At the rev-vdW-DF2 level, Ag$_2$Ca$_2$STeF$_2$ (P4mm) shows a shear modulus (Hill average) of 28.79 GPa, a Young's modulus (Hill average) of 75.09 GPa, an elastic constant C11 of 112.7 GPa, an elastic constant C12 of 43.27 GPa and an elastic constant C13 of 46.30 GPa.
According to PET-OMAD-S+D3(BJ) (machine-learned potential), ZnCd$_2$SnSe$_4$ (P1) has a lowest optical phonon at the zone centre (negative if imaginary) of 25.14 cm⁻¹.
According to rMS-RPBEl, Fe$_2$VTiTa$_4$ (P4/mmm) (remark: doubtful: a missing or small moment may come from starting with too little spin, or none) has a density of states within about 0.2 eV of the Fermi level of 0.633 states/eV per atom.
At the r²SCAN level, Cd7ZnSeTe7 (R3m) (-2% biaxial strain in the (0001) plane) shows a volume of 33 Å³/atom.
At the r2SCAN+rVV10 level, Ni$_2$CoMn (Pmmm) shows a magnetic moment of 0.0 μB/atom.
According to r2SCAN+rVV10, ZrTi$_4$Te$_{10}$ (P-3m1) has a density of states within about 0.4 eV of the Fermi level of 0.454 states/eV per atom.
According to GGA-PBEsol, Ti5MoCu4 (P4/mmm) (on the lattice of Ti5MoRu4) has a density of states within about 0.2 eV of the Fermi level of 1.037 states/eV per atom, a spin polarisation near the Fermi level of 4.13 % and a largest spin moment on one atom of 0.580 μB.
At the GGA-PBEsol level, Ga$_5$In$_2$P$_6$Sb (R3m) ((0001) biaxial strain, ε = +1.5%) shows a volume of 23 Å³/atom.
At the rVV10 level, C4H5BrN2O (P-1) (at 2 GPa) (remark: doubtful) shows an electron effective mass of 2.75 m_e.
According to GGA-PBEsol, Zn$_2$Sn$_2$SeTe$_3$ (I4/mmm) has a volume of 26 Å³/atom.
According to r2SCAN+rVV10, OsMg$_6$S$_6$O$_2$ (I4/mmm) has a magnetic moment of 0.1 μB/atom.
According to GGA-PBEsol, O3-CrLiO$_2$ (ferromagnetically ordered) has a calculated band gap of 0.9 eV.